Sr2Ti3O8 (space group C2/m) | r2SCAN+U | total magnetic moment per atom: 0.00 Bohr magnetons per atom
ScHf5N3 (space group C2/m) | r2SCAN meta-GGA | total magnetic moment per atom: 0.00 Bohr magnetons per atom
perovskite CaRhO3 (space group Pnma) | r2SCAN meta-GGA | total magnetic moment per atom: 0.20 Bohr magnetons per atom
MgSO3 (space group R-3) | r2SCAN meta-GGA | total magnetic moment per atom: 0.00 Bohr magnetons per atom
LaY3Se4 (space group P63/mmc) | r2SCAN+rVV10 | total magnetic moment per atom: 0.00 Bohr magnetons per atom
HfV2O6 (space group Pbcn) | r2SCANh (remark: the magnetic order is undecided) | total magnetic moment per atom: 0.22 Bohr magnetons per atom
KCaBi (space group P4/nmm) | HSE06 hybrid DFT | total magnetic moment per atom: 0.00 Bohr magnetons per atom
V6FeGe (space group Pm-3) | r2SCAN meta-GGA | total magnetic moment per atom: 0.00 Bohr magnetons per atom
fluorite-type AuAl2 | r2SCAN meta-GGA | total magnetic moment per atom: 0.00 Bohr magnetons per atom
MnTi2S6 (space group P-3m1) | r2SCAN+U (remark: the magnetic order is undecided) | total magnetic moment per atom: 0.33 Bohr magnetons per atom
BiZr2O2 (space group I4/mmm) | r2SCAN meta-GGA | total magnetic moment per atom: 0.00 Bohr magnetons per atom
ThRh5As2 (space group Immm) | r2SCAN meta-GGA | total magnetic moment per atom: 0.00 Bohr magnetons per atom
La5Ge5Si2 (space group C2/m) | r2SCAN meta-GGA | total magnetic moment per atom: 0.00 Bohr magnetons per atom
titanite-type CaAlSiO4F | r2SCAN0 | total magnetic moment per atom: 0.00 Bohr magnetons per atom
AgAl5S8 (space group F-43m) | r2SCAN meta-GGA | total magnetic moment per atom: 0.00 Bohr magnetons per atom
stannite Cu2HgGeS4 | HSE06 hybrid DFT | total magnetic moment per atom: 0.00 Bohr magnetons per atom